SrPtGeSi (Cmcm) was studied in r2SCAN, where its imaginary part of the interband dielectric function at 3 eV equals 11 and its imaginary part of the interband dielectric function at 5 eV equals 6.1.

Within r2SCAN+U, Ac2NiNpO8 (P-1) is found to have a net magnetization of 0.065 T.

Within HSE06, Rb3Mn2PdCl9 (P-3m1) is found to have a calculated VBM–CBM gap of 2.26 eV.

LaYCuSi3 (Fmmm) was studied in r2SCAN, where its copper electric field gradient (Vzz) equals 0.81 ×10²¹ V/m², its copper electric field gradient (EFG) asymmetry parameter equals 0.35, its size of the Cu NMR quadrupolar coupling CQ equals 4.30 MHz and its highest NQR transition frequency for Cu equals 2.19 MHz.

Within r2SCAN+rVV10 shifted to the HSE06 gap, CsCu2AtCl2 (P2_1/m) is found to have a refractive index extrapolated to infinite wavelength of 2.01, an electronic part of the relative permittivity (εel) of 4.03, a n(589 nm) of 2.08, a long-wavelength birefringence of 0.106, a Δn at 589 nm of 0.142 and an Abbe coefficient of 18.

silicon(IV) fluoride (I-43m) was studied in r2SCAN+rVV10, where its silicon electric field gradient (Vzz) equals 0.00 ×10²¹ V/m², its fluorine electric field gradient (Vzz) equals 11.7 ×10²¹ V/m² and its fluorine electric field gradient (EFG) asymmetry parameter equals 0.00.

Within r2SCAN, NaGaGe (P6_3/mmc) is found to have a convex hull distance ΔE_hull of 6 meV atom⁻¹, an E_coh of 2.81 eV/atom and a mass density of 3.91 g/cm³.

Within r2SCAN, ordered RuGa0.2Al0.8 (P4/mmm) is found to have a resistivity–mean free path product along the worst axis of 6.99 ×10⁻¹⁶ Ω m².

Rb4Mg3H10 (I4/mmm) was studied in r2SCAN shifted to the HSE06 gap, where its energy at which direct absorption first reaches 1 per micrometre equals 4.82 eV, its calculated onset energy in excess of the band gap Eg equals 1.02 eV, its energy at which direct absorption first reaches 10 per micrometre equals 5.25 eV, its optical absorption coefficient for vertical transitions at a wavelength of 589 nm equals 0.00 per μm and its η_max of an ideal 0.5 μm thick solar cell (direct transitions only) equals 0.0 %.

Within r2SCAN, ScZrMnCo3 (R3m) is found to have a volume-normalised absorption cross-section of a small spherical particle in water over 400–700 nm of 12 μm²/μm³ and a volume-normalised absorption cross-section of a small spherical particle in water over 700–1350 nm of 4.1 μm²/μm³.

Within r2SCAN, ScMg3Pd3 (R3m) is found to have an imaginary part of the interband dielectric function at 3 eV of 7.2 and an imaginary part of the interband dielectric function at 5 eV of 5.4.

C8H12ClN3O3S (P2_1) was studied in r2SCAN+rVV10 shifted to the HSE06 gap, where its n at 589 nm along the indicatrix axis 51° from the crystallographic c axis equals 1.64, its b-axis refractive index at 589 nm equals 1.81 and its refractive index n at 36° from [100] (λ = 589 nm) equals 1.90.

Within r2SCAN+rVV10 shifted to the HSE06 gap, As2SeS2 (P2_1/c) is found to have a refractive index extrapolated to infinite wavelength of 2.92, an electronic part of the relative permittivity (εel) of 8.55, a n(589 nm) of 3.29, a long-wavelength birefringence of 0.407, a Δn at 589 nm of 0.549 and an energy at which direct absorption first reaches 1 per micrometre of 2.41 eV. As measured, As2SeS2 (amorphous) has a refractive index of 2.55 (at 1550 nm).

LuTaB4 (Immm) was studied in r2SCAN, where its formation energy from the elements equals -0.84 eV/atom.

Within r2SCAN shifted to the HSE06 gap, Cu3In2GaSe6 (C2) is found to have a b-axis refractive index at 589 nm of 3.15, a refractive index n at 12° from [100] (λ = 589 nm) of 3.20 and a n at 589 nm along the indicatrix axis 30° from the crystallographic c axis of 3.21.

Within r2SCAN, CaYAgAu (F-43m) is found to have a density of states at the Fermi level of 0.68 per eV per atom.

Within r2SCAN, Sc2CoPt3Si4 (P-4m2) is found to have a mean net atomic charge of Sc from Bader analysis of 1.67 e, a mean net atomic charge of Co from Bader analysis of -0.24 e, a mean net atomic charge of Pt from Bader analysis of -2.27 e and a mean net atomic charge of Si from Bader analysis of 0.93 e.

Within r2SCAN, Ra2GdPaO6 (Fm-3m) is found to have a density-of-states mass of conduction electrons of 35 m₀, an effective conduction band density of states (300 K) of 5.3e+21 cm^-3, a splitting between the lowest CB and the next like-spin CB of 0.48 eV, an energy separation to the opposite-spin conduction band minimum of 0.00 eV, a hole mass of 0.97 m₀ and a valence-band density-of-states effective mass of 5.2 m₀.

K3Sr2US6 (C2/m) was studied in r2SCAN+rVV10, where its shear modulus equals 23.6 GPa, its Young's modulus equals 58.8 GPa, its Poisson ratio (ν) equals 0.25, its mass density equals 3.61 g/cm³, its bulk modulus under hydrostatic loading equals 38.2 GPa and its elastic anisotropy index Aᵁ equals 0.43.

Within r2SCAN, Sm2Pt3Ge5 (Ibam) is found to have an ωp of 3.00 eV, a Fermi velocity vF (rms) of 5.12 ×10⁵ m/s, a ρ0λ product of 29.9 ×10⁻¹⁶ Ω m², a minimum plasma energy ħω_p of 2.23 eV, a plasma frequency along the direction where it is highest of 3.54 eV and a ρλ product along the best axis of 22.1 ×10⁻¹⁶ Ω m².

Within r2SCAN, Sr3Al4Sn2 (P-62m) is found to have a K0 of 45 GPa.

Within r2SCAN+rVV10, LiYCdCl6 (P-31c) is found to have a mean atoms-in-molecules (AIM) basin volume for Li of 4.0 Å³, a mean atoms-in-molecules (AIM) basin volume for Y of 13.8 Å³, a mean atoms-in-molecules (AIM) basin volume for Cd of 15.6 Å³ and a mean atoms-in-molecules (AIM) basin volume for Cl of 30.7 Å³.

Rb2HgZr3O8 (R3m) was studied in r2SCAN, where its convex hull distance ΔE_hull equals 83 meV atom⁻¹, its E_coh equals 5.72 eV/atom, its mass density equals 5.05 g/cm³ and its formation enthalpy with spin-orbit coupling equals -2.740 eV/atom.

La2Cu5Au5 (Pmmm) was studied in r2SCAN, where its nearest-neighbour spacing d(Cu–Cu) equals 2.63 Å, its nearest-neighbour Cu–Au distance equals 2.64 Å, its nearest-neighbour spacing d(Au–Au) equals 2.79 Å and its nearest-neighbour La–Au distance equals 3.05 Å.

Within r2SCAN, Nb2Co3Si (P6_3/mmc) is found to have a formation energy from the elements of -0.35 eV/atom.

Within r2SCAN, Sc2IrIn (P4/mmm) is found to have a single-crystal elastic constant C11 of 190 GPa, a single-crystal elastic constant C12 of 41.2 GPa, a single-crystal elastic constant C13 of 79.5 GPa, a single-crystal elastic constant C33 of 125 GPa, a single-crystal elastic constant C44 of 64.9 GPa and a single-crystal elastic constant C66 of 54.5 GPa.

CaRhAsF (P4/nmm) was studied in r2SCAN, where its density of states at the Fermi level equals 0.45 per eV per atom.

wurtz-stannite Cu2MgSiSe4 was studied in r2SCAN + spin-orbit coupling, where its spin splitting of the valence band equals 0.00 meV and its SOC-induced conduction-band spin splitting equals 0.00 meV.

Within r2SCAN, CsRbCdGe (Amm2) is found to have a formation energy from the elements of -0.19 eV/atom.

Nb3P6TeO24 (R3) was studied in r2SCAN, where its mean atoms-in-molecules (AIM) basin volume for Nb equals 9.4 Å³, its mean atoms-in-molecules (AIM) basin volume for P equals 2.8 Å³, its mean atoms-in-molecules (AIM) basin volume for Te equals 13.6 Å³ and its mean atoms-in-molecules (AIM) basin volume for O equals 16.5 Å³.

Within r2SCAN, Sc4SiTe3 (I4/mmm) is found to have a nearest-neighbour Sc–Si distance of 2.62 Å and a nearest-neighbour Sc–Te distance of 2.88 Å.

FePdPtCu (I-4m2) was studied in r2SCAN, where its volume dependence of the magnetic moment, ∂ln m/∂ln V equals 0.17 and its bulk modulus under hydrostatic loading equals 201 GPa.